First-principles data

With optB88-vdW//rev-vdW-DF2, we obtain for the reaction NH3* → NH2* + H* on Mo(110) precovered with 2.7 CH2CHCH2 per nm² (1.12 nm² cell) (remark: the same calculation in rev-vdW-DF2 missed its lab check on clean surfaces' barriers; the barrier may be too high, as the path starts above the reactants' lowest state; any barrier to entering the layer is left out) a transition-state energy referenced to the vapor-phase reactant of 0.00 eV.
Calculations on N2H4* → 2 NH2* on O-precovered Ru(0001) (11.8 O/nm²) (in-plane cell area 1.02 nm²) with rev-vdW-DF2 (remark: this method missed its lab check on clean surfaces' barriers; the layer rearranges into a higher form than its reference, and a lower one may exist; any barrier to entering the layer is left out) yield a transition-state energy referenced to the vapor-phase reactant of -0.47 eV.
With optB88-vdW//rev-vdW-DF2, we obtain for SiI3N(CH3)2* → N(CH3)2* + SiI3* on Si-terminated Mo3Si(110) (remark: the same calculation in rev-vdW-DF2 missed its lab check) a transition-state energy referenced to the vapor-phase reactant of -1.27 eV.
Calculations on the reaction AlH2Cl* → AlHCl* + H* on Al-terminated γ-TiAl(110) with rev-vdW-DF2 (remark: this method missed its lab check) yield a transition-state energy referenced to the vapor-phase reactant of -1.96 eV.